Computed values

Calculations on the reaction [C4H9S]* + HfCp(NMe2)3 → NMe2* + [C4H9S]Hf(C5H5)(NMe2)2 (HfCp(NMe2)3 = (cyclopentadienyl)tris(dimethylamido)hafnium) at a full inhibitor layer of butanethiol (bound by BuSH → C4H9S* + ½ H2; 6.1 per nm²), less one molecule per cell, on pristine W(110) (1.48 nm² supercell) with r²SCAN+rVV10 (remark: not checked against measurements; from a constrained structure, not a true saddle; the reference layer relaxed to a lower form) yield an E_TS relative to the separated reactants of 6.89 eV and a barrier height measured from the adsorbed state of 7.54 eV.